{"formula": "orthorhombic Cs5As2Cl2", "sg": "Cmce", "xc": "HSE", "calculated lowest direct bandgap [eV]": 0.80}
{"formula": "cubic GdCu4Tl intermetallic", "sg": "F-43m", "xc": "HSE", "calculated lowest direct bandgap [eV]": 0.15}
{"formula": "K2TiTeS2", "sg": "Cmcm", "xc": "HSE", "calculated lowest direct bandgap [eV]": 1.41, "calculated SOC-corrected band gap [eV]": 1.38, "calculated smallest same-k valence-to-conduction gap with SOC [eV]": 1.38}
{"formula": "triclinic LiFe(PO4)(OH)", "sg": "P-1", "xc": "HSE", "calculated lowest direct bandgap [eV]": 4.01}
{"formula": "triclinic C28H28CuN2O8", "sg": "P-1", "xc": "r²SCAN+rVV10", "calculated lowest direct bandgap [eV]": 1.39}
{"formula": "monoclinic HoCrO4F", "sg": "C2/m", "xc": "HSE", "remark": "4f levels left out", "calculated lowest direct bandgap [eV]": 3.94}
{"formula": "BaPt4As6", "sg": "C2/c", "xc": "HSE", "calculated lowest direct bandgap [eV]": 0.65, "calculated SOC-corrected band gap [eV]": 0.64, "calculated smallest same-k valence-to-conduction gap with SOC [eV]": 0.71}
{"formula": "TmCuS2", "sg": "Pnma", "xc": "r²SCAN", "remark": "4f levels left out", "calculated lowest direct bandgap [eV]": 2.02}
{"formula": "trigonal sodium nickel indium chloride (NaNiInCl6)", "sg": "P-31c", "xc": "r²SCAN+U", "calculated lowest direct bandgap [eV]": 3.75}
{"formula": "tetragonal cadmium beryllium sulfide (Cd3BeS4)", "sg": "I-42m", "xc": "GW (G0W0 from r²SCAN)", "calculated lowest direct bandgap [eV]": 3.05, "Z factor at the valence band edge": 0.78, "quasiparticle weight at the conduction band minimum": 0.81, "calculated SOC-corrected band gap [eV]": 3.03, "calculated smallest same-k valence-to-conduction gap with SOC [eV]": 3.03}
{"formula": "monoclinic Ca3Ga2Ge4O14", "sg": "C2", "xc": "r²SCAN", "calculated lowest direct bandgap [eV]": 3.97}
{"formula": "orthorhombic Rb2SeS2", "sg": "Cmc21", "xc": "r²SCAN+rVV10", "calculated lowest direct bandgap [eV]": 1.37}
{"formula": "CdThBr6", "sg": "R-3", "xc": "HSE", "calculated lowest direct bandgap [eV]": 4.14, "calculated SOC-corrected band gap [eV]": 4.02, "calculated smallest same-k valence-to-conduction gap with SOC [eV]": 4.08}
{"formula": "triclinic C16H14N4", "sg": "P-1", "xc": "HSE", "calculated lowest direct bandgap [eV]": 3.35, "calculated SOC-corrected band gap [eV]": 3.35}
{"formula": "orthorhombic sodium palladium oxide (Na2Pd3O4)", "sg": "Immm", "xc": "HSE", "calculated lowest direct bandgap [eV]": 2.01, "calculated SOC-corrected band gap [eV]": 1.98}
{"formula": "ScZn3P3", "sg": "P63/mmc", "xc": "HSE", "calculated lowest direct bandgap [eV]": 1.39, "calculated SOC-corrected band gap [eV]": 0.74}